Relaxed structures from a DFT study of interstitial Cu at the P core of the Lomer edge dislocation in InP (F-43m)

They can include metastable forms and reference structures, such as a clean host or a free molecule. Learned potentials proposed many of the starting structures, and made any amorphous part.

The defect in the dipole's cell (CuIn280P280, charge +1), relaxed in r2SCAN:
561
Lattice="20.6708 -20.9767 -2.0937 20.6722 20.9767 2.0832 0 0 16.707" pbc="T T T"
In 20.737 -18.73 0.021
P 18.734 -17.221 -0.015
P 22.889 -17.248 -0.01
In 21.261 -12.764 0
In 25.403 -12.789 0.001
In 17.202 -12.637 0.002
In 13.128 -12.445 -0.003
P 23.347 -11.259 -0.005
P 27.559 -11.342 -0.005
P 19.28 -11.199 -0.003
P 11.018 -11.094 -0.003
P 15.226 -11.093 -0.002
In 8.948 -6.916 -0.002
In 13.09 -6.915 -0.003
In 17.187 -6.831 -0.003
In 21.199 -6.739 -0.005
In 25.354 -6.734 -0.006
In 29.576 -6.653 -0.007
In 33.791 -6.661 -0.007
P 11.017 -5.534 -0.003
P 6.927 -5.431 -0.002
P 15.109 -5.435 -0.003
P 19.124 -5.228 -0.005
P 23.235 -5.225 -0.006
P 27.412 -5.175 -0.007
P 35.96 -5.186 -0.006
P 31.687 -5.063 -0.007
In 9.661 -1.225 -0.001
In 12.398 -1.229 -0.002
In 5.753 -0.844 0.011
In 16.323 -0.849 -0.004
In 20.476 -0.768 -0.005
In 38.649 -0.766 0.001
In 24.684 -0.735 -0.006
In 34.394 -0.655 -0.008
In 28.963 -0.646 -0.007
In 1.641 -0.768 0.106
P 20.239 -20.213 2.075
In 23.13 -15.773 2.091
In 19.004 -15.746 2.081
P 21.11 -14.251 2.082
P 25.286 -14.308 2.082
P 17.119 -14.086 2.082
In 19.294 -9.751 2.086
In 23.362 -9.755 2.084
In 27.548 -9.793 2.083
In 11.019 -9.69 2.085
In 15.215 -9.69 2.087
P 8.918 -8.322 2.086
P 13.118 -8.321 2.086
P 17.27 -8.253 2.085
P 25.45 -8.255 2.082
P 21.312 -8.218 2.084
P 29.621 -8.206 2.082
In 11.02 -4.126 2.086
In 7.069 -4.018 2.088
In 14.981 -4.017 2.085
In 18.897 -3.765 2.083
In 23.014 -3.738 2.082
In 27.257 -3.662 2.081
In 36.103 -3.676 2.083
In 31.679 -3.514 2.081
P 9.07 -2.573 2.086
P 12.972 -2.579 2.086
P 5.258 -2.277 2.09
P 16.789 -2.281 2.084
P 20.881 -2.221 2.083
P 25.045 -2.206 2.082
P 38.327 -2.223 2.091
P 29.36 -2.115 2.081
P 34.012 -2.12 2.082
In 8.523 2.011 2.091
In 13.546 2.004 2.085
In 4.242 2.192 2.105
In 17.834 2.179 2.083
In 22.013 2.211 2.083
In 37.279 2.247 2.081
In 26.103 2.251 2.082
In 29.917 2.761 2.081
In 33.469 2.76 2.081
P 11.026 3.209 2.087
P 6.475 3.617 2.09
P 15.587 3.609 2.085
P 19.856 3.715 2.083
P 23.987 3.765 2.083
P 27.809 4.072 2.081
P 35.579 4.071 2.079
P 31.694 4.474 2.08
In 8.945 8.011 2.087
In 13.099 8.006 2.086
In 17.319 8.168 2.084
In 21.453 8.198 2.083
In 25.507 8.328 2.082
In 29.581 8.531 2.081
P 11.023 9.605 2.086
P 15.159 9.624 2.086
P 19.368 9.71 2.084
P 23.431 9.772 2.082
P 27.48 9.88 2.081
In 25.522 14.149 2.079
In 17.342 14.223 2.087
In 21.513 14.225 2.082
P 19.468 15.731 2.091
P 23.578 15.761 2.078
In 20.708 -18.757 4.171
P 22.867 -17.26 4.171
P 18.73 -17.213 4.171
In 21.261 -12.772 4.171
In 25.398 -12.797 4.17
In 17.208 -12.65 4.172
In 13.129 -12.446 4.173
P 23.346 -11.262 4.17
P 27.555 -11.346 4.17
P 19.281 -11.203 4.172
P 11.02 -11.095 4.173
P 15.233 -11.101 4.172
In 8.951 -6.918 4.175
In 13.091 -6.914 4.173
In 17.188 -6.83 4.173
In 21.2 -6.738 4.171
In 25.355 -6.733 4.17
In 29.578 -6.651 4.169
In 33.796 -6.657 4.17
P 11.019 -5.533 4.174
P 6.932 -5.434 4.175
P 15.11 -5.434 4.173
P 19.125 -5.227 4.172
P 23.236 -5.224 4.171
P 27.414 -5.174 4.17
P 35.966 -5.182 4.172
P 31.69 -5.062 4.17
In 9.658 -1.225 4.175
In 12.396 -1.228 4.174
In 1.584 -0.762 4.192
In 5.739 -0.846 4.179
In 16.323 -0.849 4.173
In 20.477 -0.768 4.172
In 24.685 -0.735 4.171
In 38.696 -0.736 4.168
In 28.964 -0.646 4.17
In 34.41 -0.649 4.169
P 7.942 0.62 4.176
P 14.111 0.615 4.173
P 3.764 0.738 4.179
P 18.292 0.735 4.172
P 22.485 0.767 4.171
P 26.7 0.828 4.171
P 36.686 0.827 4.168
P 30.577 1.377 4.169
P 32.81 1.379 4.169
In 11.025 4.804 4.175
In 6.661 5.11 4.179
In 15.392 5.1 4.173
In 19.592 5.189 4.172
In 23.713 5.231 4.171
In 27.696 5.507 4.17
In 35.688 5.509 4.168
In 31.691 5.829 4.168
P 8.924 6.446 4.175
P 13.125 6.441 4.174
P 17.436 6.662 4.173
P 21.605 6.724 4.171
P 25.597 6.895 4.17
P 29.587 7.138 4.168
P 33.797 7.137 4.167
In 11.018 11.166 4.175
In 15.162 11.171 4.175
In 19.351 11.211 4.172
In 23.42 11.217 4.17
In 27.494 11.286 4.168
P 17.26 12.712 4.176
P 25.438 12.727 4.166
P 13.09 12.766 4.175
P 21.402 12.754 4.172
In 19.681 17.219 4.174
In 23.832 17.202 4.179
P 21.83 18.732 4.205
P 20.239 -20.213 6.267
In 23.13 -15.773 6.251
In 19.003 -15.746 6.261
P 21.11 -14.251 6.26
P 25.286 -14.308 6.258
P 17.119 -14.085 6.263
In 19.295 -9.751 6.258
In 23.362 -9.755 6.257
In 27.548 -9.793 6.256
In 11.021 -9.69 6.262
In 15.216 -9.691 6.258
P 8.92 -8.324 6.263
P 13.119 -8.322 6.26
P 17.27 -8.253 6.26
P 25.451 -8.255 6.258
P 21.313 -8.218 6.259
P 29.622 -8.206 6.257
In 11.022 -4.126 6.262
In 7.069 -4.018 6.263
In 14.982 -4.017 6.262
In 18.898 -3.765 6.26
In 23.015 -3.738 6.259
In 27.259 -3.662 6.258
In 36.118 -3.664 6.256
In 31.684 -3.511 6.257
P 9.072 -2.574 6.262
P 12.973 -2.579 6.263
P 5.259 -2.279 6.264
P 16.789 -2.281 6.261
P 20.881 -2.221 6.26
P 25.046 -2.206 6.259
P 38.342 -2.208 6.255
P 29.362 -2.115 6.258
P 34.019 -2.117 6.256
In 8.516 2.01 6.263
In 13.545 2.004 6.261
In 4.225 2.188 6.265
In 17.834 2.179 6.26
In 22.013 2.212 6.26
In 26.103 2.251 6.259
In 37.281 2.252 6.255
In 29.916 2.76 6.257
In 33.467 2.762 6.257
P 11.024 3.207 6.262
P 6.467 3.613 6.263
P 15.587 3.609 6.261
P 19.856 3.715 6.26
P 23.987 3.765 6.26
P 27.809 4.072 6.258
P 35.576 4.072 6.256
P 31.692 4.475 6.257
In 8.945 8.012 6.263
In 13.099 8.006 6.262
In 17.32 8.169 6.261
In 21.454 8.198 6.259
In 25.508 8.329 6.258
In 29.582 8.531 6.256
P 11.023 9.605 6.263
P 15.16 9.624 6.262
P 19.369 9.711 6.26
P 23.432 9.773 6.258
P 27.481 9.881 6.256
In 25.531 14.139 6.26
In 17.353 14.232 6.263
In 21.516 14.229 6.261
P 19.476 15.743 6.265
P 23.591 15.743 6.263
In 20.737 -18.73 8.322
In 21.261 -12.764 8.342
In 25.403 -12.789 8.339
In 17.203 -12.637 8.344
P 23.348 -11.259 8.346
P 27.559 -11.342 8.344
P 19.281 -11.199 8.347
P 15.227 -11.093 8.348
In 13.092 -6.916 8.349
In 17.188 -6.832 8.349
In 21.2 -6.739 8.347
In 25.355 -6.734 8.346
In 29.578 -6.652 8.345
In 33.796 -6.657 8.343
P 15.111 -5.435 8.35
P 19.125 -5.228 8.348
P 23.236 -5.225 8.347
P 27.414 -5.175 8.346
P 35.966 -5.182 8.34
P 31.69 -5.062 8.344
In 9.659 -1.225 8.35
In 1.583 -0.762 8.337
In 5.739 -0.846 8.348
In 16.323 -0.849 8.349
In 20.477 -0.768 8.348
In 24.685 -0.735 8.347
In 38.696 -0.736 8.342
In 28.964 -0.646 8.346
In 34.41 -0.649 8.344
P 14.111 0.615 8.35
P 3.764 0.738 8.35
P 18.292 0.735 8.348
P 22.485 0.767 8.348
P 26.7 0.828 8.347
P 36.686 0.827 8.343
P 30.577 1.377 8.346
P 32.81 1.379 8.345
In 11.025 4.803 8.35
In 6.661 5.11 8.348
In 15.393 5.1 8.349
In 19.593 5.189 8.348
In 23.714 5.231 8.348
In 27.696 5.508 8.346
In 35.687 5.509 8.345
In 31.69 5.83 8.345
P 17.436 6.662 8.349
P 21.605 6.725 8.348
P 25.597 6.896 8.347
P 29.586 7.139 8.346
P 33.797 7.137 8.345
In 15.163 11.173 8.35
In 19.352 11.211 8.349
In 23.42 11.217 8.347
In 27.499 11.28 8.346
P 17.262 12.714 8.35
P 25.443 12.719 8.347
P 21.401 12.753 8.348
In 19.698 17.234 8.349
In 23.827 17.209 8.348
P 21.838 18.751 8.348
P 18.734 -17.221 8.358
P 22.889 -17.248 8.351
In 13.128 -12.445 8.35
P 11.019 -11.094 8.351
In 8.952 -6.918 8.351
P 11.02 -5.535 8.35
P 6.932 -5.435 8.351
In 12.396 -1.228 8.351
P 7.942 0.62 8.351
P 8.924 6.445 8.35
P 13.125 6.44 8.35
In 11.019 11.166 8.351
P 13.091 12.766 8.35
In 18.996 -15.717 10.423
In 23.146 -15.74 10.417
P 25.3 -14.293 10.431
P 21.112 -14.241 10.435
P 17.107 -14.07 10.434
In 19.294 -9.75 10.436
In 23.362 -9.755 10.434
In 27.548 -9.793 10.433
In 11.019 -9.689 10.44
In 15.214 -9.689 10.437
P 8.918 -8.322 10.44
P 13.118 -8.321 10.439
P 17.27 -8.253 10.438
P 25.451 -8.254 10.435
P 21.313 -8.218 10.436
P 29.621 -8.206 10.433
In 11.021 -4.127 10.438
In 7.069 -4.018 10.438
In 14.981 -4.018 10.438
In 18.897 -3.765 10.437
In 23.014 -3.739 10.436
In 27.257 -3.662 10.434
In 36.103 -3.676 10.429
In 31.679 -3.514 10.433
P 9.071 -2.573 10.438
P 12.972 -2.58 10.439
P 5.258 -2.277 10.438
P 16.789 -2.281 10.437
P 20.881 -2.222 10.437
P 25.045 -2.207 10.435
P 38.327 -2.223 10.419
P 29.36 -2.115 10.434
P 34.012 -2.12 10.43
In 8.523 2.01 10.436
In 13.546 2.004 10.438
In 4.242 2.192 10.425
In 17.835 2.179 10.437
In 22.013 2.212 10.436
In 37.279 2.247 10.43
In 26.103 2.251 10.435
In 29.916 2.762 10.433
In 33.468 2.761 10.433
P 11.026 3.208 10.438
P 6.475 3.616 10.438
P 15.587 3.609 10.438
P 19.856 3.715 10.437
P 23.987 3.765 10.436
P 27.809 4.073 10.434
P 35.579 4.071 10.434
P 31.694 4.475 10.434
In 8.946 8.011 10.439
In 13.1 8.005 10.438
In 17.32 8.169 10.438
In 21.454 8.198 10.437
In 25.508 8.329 10.435
In 29.581 8.532 10.435
P 11.023 9.604 10.439
P 15.16 9.623 10.437
P 19.369 9.711 10.438
P 23.432 9.773 10.436
P 27.48 9.881 10.438
In 25.531 14.139 10.433
In 17.353 14.232 10.436
In 21.516 14.229 10.436
P 19.477 15.743 10.432
P 23.591 15.743 10.432
P 20.205 -20.214 10.454
In 1.641 -0.768 12.424
In 20.739 -18.55 12.525
P 18.681 -17.171 12.525
P 22.927 -17.2 12.524
In 21.263 -12.762 12.525
In 25.403 -12.787 12.524
In 17.204 -12.637 12.526
In 13.128 -12.444 12.527
P 23.348 -11.258 12.524
P 27.56 -11.342 12.523
P 19.281 -11.198 12.526
P 11.018 -11.094 12.528
P 15.227 -11.094 12.526
In 8.947 -6.916 12.528
In 13.089 -6.914 12.527
In 17.187 -6.831 12.526
In 21.199 -6.739 12.525
In 25.354 -6.734 12.523
In 29.576 -6.653 12.522
In 33.791 -6.661 12.52
P 11.017 -5.533 12.528
P 6.927 -5.431 12.528
P 15.109 -5.435 12.527
P 19.124 -5.228 12.525
P 23.235 -5.225 12.524
P 27.412 -5.175 12.523
P 35.96 -5.186 12.518
P 31.686 -5.063 12.521
In 9.661 -1.225 12.525
In 12.398 -1.229 12.527
In 5.753 -0.844 12.517
In 16.323 -0.849 12.526
In 20.476 -0.768 12.525
In 38.649 -0.766 12.509
In 24.684 -0.735 12.524
In 34.394 -0.655 12.521
In 28.962 -0.646 12.523
P 7.948 0.623 12.526
P 14.111 0.615 12.526
P 3.78 0.748 12.518
P 18.292 0.735 12.525
P 22.484 0.767 12.524
P 26.699 0.828 12.524
P 36.669 0.824 12.517
P 30.573 1.378 12.522
P 32.806 1.379 12.522
In 11.026 4.803 12.527
In 6.663 5.107 12.527
In 15.393 5.1 12.526
In 19.592 5.189 12.525
In 23.713 5.231 12.524
In 27.695 5.507 12.523
In 35.686 5.509 12.521
In 31.69 5.83 12.522
P 8.925 6.445 12.528
P 13.125 6.441 12.527
P 17.435 6.662 12.526
P 21.604 6.724 12.525
P 25.596 6.895 12.524
P 29.586 7.138 12.523
P 33.796 7.138 12.522
In 11.019 11.166 12.526
In 15.162 11.171 12.525
In 19.351 11.211 12.526
In 23.42 11.217 12.524
In 27.494 11.286 12.526
P 17.26 12.712 12.522
P 25.438 12.727 12.527
P 13.09 12.766 12.525
P 21.402 12.754 12.524
In 19.682 17.219 12.523
In 23.832 17.202 12.516
P 21.83 18.732 12.491
P 20.205 -20.214 14.595
In 18.996 -15.717 14.628
In 23.146 -15.74 14.631
P 25.3 -14.293 14.616
P 21.112 -14.241 14.615
P 17.107 -14.07 14.618
In 19.294 -9.75 14.615
In 23.362 -9.755 14.614
In 27.547 -9.793 14.613
In 11.019 -9.689 14.616
In 15.214 -9.689 14.615
P 8.917 -8.322 14.617
P 13.117 -8.321 14.615
P 17.269 -8.253 14.615
P 25.451 -8.254 14.612
P 21.312 -8.218 14.614
P 29.62 -8.206 14.611
In 11.019 -4.126 14.616
In 7.07 -4.018 14.616
In 14.98 -4.018 14.615
In 18.897 -3.765 14.614
In 23.013 -3.739 14.613
In 27.256 -3.663 14.612
In 36.096 -3.681 14.61
In 31.675 -3.516 14.611
P 9.07 -2.57 14.616
P 12.971 -2.58 14.616
P 5.269 -2.259 14.618
P 16.788 -2.281 14.614
P 20.88 -2.222 14.613
P 25.044 -2.207 14.612
P 38.323 -2.231 14.609
P 29.358 -2.115 14.611
P 34.007 -2.122 14.61
In 8.521 2.011 14.617
In 13.546 2.003 14.615
In 4.233 2.181 14.618
In 17.834 2.179 14.614
In 22.012 2.211 14.613
In 37.265 2.233 14.609
In 26.102 2.25 14.612
In 29.915 2.762 14.611
In 33.466 2.761 14.61
P 11.025 3.208 14.616
P 6.468 3.612 14.617
P 15.587 3.609 14.615
P 19.856 3.715 14.614
P 23.986 3.765 14.613
P 27.808 4.073 14.611
P 35.578 4.071 14.61
P 31.692 4.475 14.611
In 8.946 8.011 14.616
In 13.099 8.005 14.615
In 17.319 8.168 14.614
In 21.453 8.198 14.613
In 25.507 8.328 14.612
In 29.581 8.531 14.612
P 11.023 9.605 14.616
P 15.159 9.624 14.614
P 19.368 9.71 14.614
P 23.431 9.772 14.612
P 27.48 9.88 14.613
In 25.522 14.149 14.615
In 17.342 14.223 14.612
In 21.513 14.225 14.615
P 19.468 15.731 14.606
P 23.578 15.761 14.617
P 7.948 0.624 16.707
P 14.111 0.615 16.704
P 3.78 0.748 16.718
P 18.292 0.735 16.702
P 22.484 0.767 16.701
P 26.699 0.828 16.701
P 36.669 0.825 16.701
P 30.573 1.378 16.699
P 32.806 1.379 16.699
In 11.026 4.803 16.705
In 6.663 5.107 16.707
In 15.392 5.1 16.703
In 19.592 5.189 16.702
In 23.713 5.231 16.701
In 27.695 5.507 16.7
In 35.686 5.509 16.699
In 31.69 5.83 16.699
P 8.925 6.445 16.705
P 13.125 6.441 16.704
P 17.435 6.662 16.703
P 21.604 6.724 16.702
P 25.596 6.895 16.7
P 29.585 7.138 16.7
P 33.796 7.138 16.698
In 11.018 11.166 16.704
In 15.16 11.17 16.703
In 19.349 11.208 16.702
In 23.42 11.216 16.701
In 27.495 11.285 16.7
P 17.258 12.711 16.703
P 25.438 12.725 16.7
P 13.089 12.766 16.704
P 21.399 12.751 16.702
In 19.67 17.191 16.702
In 23.867 17.215 16.701
P 21.813 18.747 16.701
Cu 20.706 20.772 16.702
